DFT results

compound & symmetry & case & functional & remark & result \\
\hline
(130)-oriented monoclinic TiGeSi surface & C2/c & slab: large & r²SCAN & - & E$_{ads}$(H) from r2SCAN -0.25 eV; E$_{ads}$(N) from r2SCAN -1.27 eV; r2SCAN-calculated ΔΔE_ads(H − N) 1.019 eV \\
Pb5Te4Se & I4/mmm & - & r2SCAN+rVV10 & - & shear modulus 28 GPa; Young's modulus (Y) 69 GPa \\
monoclinic Ag$_{4}$In$_{4}$WO$_{4}$(SeO$_{4}$)$_{7}$ & Cm & - & r²SCAN & - & shear modulus 20 GPa; Young's modulus (Y) 51 GPa \\
monoclinic Sr$_{2}$TaN$_{3}$ & C2/c & - & r²SCAN & - & ε$_{elec}$ from r2SCAN 5.30 \\
orthorhombic HfPtAl & Pnma & - & r²SCAN & - & shear modulus 66 GPa; Young's modulus (Y) 176 GPa \\
Rb2MnH6 & Fm-3m & face: (1 0 0) & r2SCAN+rVV10, with faces that a learned potential relaxed and DFT didn't & - & nanoparticle formation energy ΔE$_{f}$ at a size of 5 nm, using slab models relaxed only with a machine-learned interatomic potential -0.195 eV atom⁻¹ \\
monoclinic Hf$_{2}$ZrO & Cc & - & r2SCAN+rVV10 & - & elongation of the Wulff polyhedron 1.05; equilibrium morphology flatness 1.009; mean specific surface energy of the Wulff polyhedron 2.22 J/m^2; E$_{f}$ of a 5 nm nanoparticle -1.214 eV atom⁻¹; sphericity of the equilibrium crystal shape 0.95 \\
tetragonal Ti$_{2}$Au & I4/mmm & - & r²SCAN & - & bulk elastic modulus 147 GPa \\
tetragonal V$_{5}$Se$_{2}$ & I4/mmm & - & r2SCAN+rVV10 & - & ΔE$_{f}$ -0.5 eV atom⁻¹ \\
La2Rh4In3 & Cmce & - & r²SCAN & - & crystal density 9.26 g/cm^3; formation energy with respect to competing phases -21 meV/atom; cohesive energy 4.83 eV atom⁻¹; Fermi-level density of states 0.42 per eV per atom \\
(001)-oriented tetragonal Mn$_{3}$Ge$_{5}$ surface & P$\bar{4}$n2 & - & r²SCAN & on (001), O next to Mn, H to Ge & dissociation barrier of adsorbed H$_{2}$O (r2SCAN) 1.06 eV; activation barrier E$_{a}$ for dissociative adsorption of H$_{2}$O(g) calculated with the r2SCAN functional 0.41 eV; r2SCAN transition-state energy for H$_{2}$O dissociation 0.413 eV \\
monoclinic LaP$_{7}$ & P2$_{1}$/c & - & HSE06 & - & cell volume per atom 20 Å^3/atom \\